First-principles data

- Ca2PtAl3 (space group P63/mmc), neutral B interstitial, 36-atom cell: SOGGA density of states within about 0.4 eV of the Fermi level 0.355 states/eV per atom
- AlB6N7 (space group C2, monoclinic), neutral interstitial H, 56-atom simulation cell: HISS computed widest gap near the Fermi level 3.299 eV, computed gap between filled and empty levels 2.449 eV, net spin moment of the cell 1 μB, largest spin moment on one atom 0.182 μB
- ZrNb3C2N2(110) surface (space group P4/mmm, tetragonal), thickness t = 11.1 Å: DFT (r2SCAN) mean distance to the nearest neighbour 2.171 Å, distance between the film's outermost nuclei 9.201 Å, shortest distance between two atoms 2.072 Å
- Pt3SSe3Te2 (space group Cm), Br substituting for Te (site 2 of 2), 1 in 12: rev-vdW-DF2 (remark: doubtful: it includes the strain energy of another functional's geometry) substitution energy 0.11 eV
- Au3Al2(0001) surface (space group R-3m, rhombohedral), thickness t = 10.3 Å: DFT (r2SCAN) mean distance to the nearest neighbour 2.607 Å, distance between the film's outermost nuclei 7.734 Å, shortest distance between two atoms 2.590 Å
- ordered Mg0.25Cd0.25Zn0.5Se (space group I-42m, tetragonal), substitutional Cu on the Mg site, on 1 of 5 sublattice sites: DFT (LDA) (remark: doubtful: it includes the strain energy of another functional's geometry) substitution energy 3.25 eV
- La2Rh3Al (space group R-3m, rhombohedral), neutral interstitial H, 24-atom simulation cell: LDA (VWN) density of states within about 0.4 eV of the Fermi level 0.450 states/eV per atom
- PdNiCu(110) surface (space group I4mm, tetragonal), thickness t = 7.5 Å: DFT-PBEsol work function 5.03 eV
- Ti2TaNi2Al5 (space group P4/mbm): DFT-PBEsol density of states within about 0.4 eV of the Fermi level 0.635 states/eV per atom
- AgTeI (space group C2/m, monoclinic): hybrid DFT (HSE06) computed smallest direct gap 1.249 eV
- BaCuSb (space group P63/mmc, hexagonal): DFT (r2SCAN) lattice constant a 4.590 Å, lattice constant c 9.607 Å, density 6.113 g/cm³, mean distance to the nearest neighbour 2.959 Å, shortest distance between two atoms 2.650 Å; vs experiment: a = 4.614, c = 9.412 Å (BeZrSi type)
- SrPdIn4 (space group P21/m, monoclinic): r²SCAN+rVV10 density of states within about 0.4 eV of the Fermi level 0.367 states/eV per atom
- Ir4Ni(0001) surface (space group R-3m, rhombohedral), thickness t = 10.7 Å: DFT-PBEsol density of states within about 0.2 eV of the Fermi level 1.634 states/eV per atom
- Mg5YPt (space group Cmcm, orthorhombic), substitutional Ni on the Pt site, on 1 of 6 sublattice sites: SOGGA11 density of states within about 0.4 eV of the Fermi level 0.490 states/eV per atom
- PdTa2Te6 (space group C2/m, monoclinic), neutral Ta monovacancy, 27-atom simulation cell: rVV10 density of states within about 0.4 eV of the Fermi level 0.479 states/eV per atom
- La2Pd6Sn (space group P-3m1), (10-11) surface, 7.7 Å film: r²SCAN+D3(BJ)-ATM surface energy 1.30 J/m2
- K5CoPoO2 (space group P4/mmm, tetragonal), substitutional Bi on the Po site, on 1 of 4 sublattice sites: DFT (r2SCAN) lattice constant a 5.475 Å, lattice constant c 8.953 Å, mean distance from the doped site to its 12 nearest neighbours 3.678 Å, change in volume per atom 1.487 %
- ordered Sr0.5Ca0.5ZrO3 (space group Pmn21, orthorhombic): DFT-PBEsol onset of strong absorption (10 per μm) 4.310 eV, reflectance at 589 nm 15.04 %, refractive index at 589 nm 2.267, extinction coefficient at 589 nm 0.000, refractive index at 193 nm 2.177, extinction coefficient at 193 nm 1.542
- SrY3Zn4 (space group P4/mmm, tetragonal): BEEF-vdW density of states within about 0.4 eV of the Fermi level 0.834 states/eV per atom
- LaMoO4(010) surface (space group C2/c, monoclinic), thickness t = 5.7 Å: DFT (r2SCAN) electron affinity 2.90 eV
- Ta4Ti3C7 (space group R3m, rhombohedral): r²SCAN+SOC density of states within about 0.4 eV of the Fermi level 0.277 states/eV per atom
- Cs2AlH4F (space group P4/mmm, tetragonal): SevenNet-l3i5 (machine-learned potential) energy of formation -0.78 eV/atom
- VCr4Al(101) surface (space group P4/mmm, tetragonal), thickness t = 8.2 Å: DFT-PBEsol density of states within about 0.2 eV of the Fermi level 0.975 states/eV per atom, largest spin moment on one atom 0.000 μB
- Cd2HgTe3 (space group Cc, monoclinic): N12-SX computed band gap 0.90 eV